Computed values

r²SCAN+U+rVV10 predicts that CsWBr6 in R3m has an elastic constant (C11) of 18.7 GPa, an elastic constant (C12) of 8.3 GPa, an elastic constant (C13) of 7.1 GPa, an elastic constant (C33) of 18.1 GPa, an elastic constant (C44) of 2.2 GPa and an elastic constant (C14) of 2.5 GPa.